α-cristobalite SiO₂(101) slab bearing 4.9 single silanols (≡Si-OH) per square nanometer of surface, band of the O-C stretch of CH3 bonded to O (the 3rd highest in wavenumber of 3 such; one mode per cell) at the reacting site after the step O-H* + Hf(OMe)4 → O-Hf(OMe)3* + MeOH, 1.6 nm² surface cell by DFT-PBEsol (remark: not checked against measurements; the product may have lower forms; rough, from few k-points) -> IR intensity per cell summed over both in-plane directions 220 km/mol